Simulation summary

When La5PdAg2 in Pbam is calculated with DFT (r2SCAN), the CIELAB lightness is 82, the CIELAB a* is 0.00, the b* coordinate in CIELAB colour space is 12 and the C*_ab is 12.
We ran DFT (r2SCAN) on MgPtZn in P-62m and found that its CIELAB lightness is 88, its CIELAB a* is -1, its b* coordinate in CIELAB colour space is 12 and its C*_ab is 12.
When AgF in Pm-3m is calculated with DFT (r2SCAN), the CIELAB lightness is 46, the CIELAB a* is 1, the b* coordinate in CIELAB colour space is -1 and the C*_ab is 2.
We ran DFT (r2SCAN) on HfV2 in I4122 and found that its CIELAB lightness is 81, its CIELAB a* is -1, its b* coordinate in CIELAB colour space is 1 and its C*_ab is 1.
We ran DFT (r2SCAN) on Ba2RuPdGa6 in R-3m and found that its CIELAB lightness is 76, its CIELAB a* is -1, its b* coordinate in CIELAB colour space is -1 and its C*_ab is 2.
When Pd15GaBi4 in P4/mmm is calculated with DFT (r2SCAN), the CIELAB lightness is 85, the CIELAB a* is 1, the b* coordinate in CIELAB colour space is 1 and the C*_ab is 1.
We ran DFT (r2SCAN) on Hf2ZnSi2 in C2/m and found that its CIELAB lightness is 77, its CIELAB a* is 0.00, its b* coordinate in CIELAB colour space is 2 and its C*_ab is 2.
We ran DFT (r2SCAN) on MgTaFe4 in F-43m and found that its CIELAB lightness is 80, its CIELAB a* is -2, its b* coordinate in CIELAB colour space is 5 and its C*_ab is 6.
We ran DFT (r2SCAN) on NiZrSe2 in P2/m and found that its CIELAB lightness is 70, its CIELAB a* is 4, its b* coordinate in CIELAB colour space is -2 and its C*_ab is 4.
We ran DFT (r2SCAN) on Sc4CuAgGa2 in R-3m and found that its CIELAB lightness is 74, its CIELAB a* is -1, its b* coordinate in CIELAB colour space is 5 and its C*_ab is 5.
We ran DFT (r2SCAN) on La8CuGa2 in C2/m and found that its CIELAB lightness is 85, its CIELAB a* is 0.00, its b* coordinate in CIELAB colour space is 1 and its C*_ab is 1.
When PdCu4Ga in P-3m1 is calculated with DFT (r2SCAN), the CIELAB lightness is 84, the CIELAB a* is 1, the b* coordinate in CIELAB colour space is 13 and the C*_ab is 13.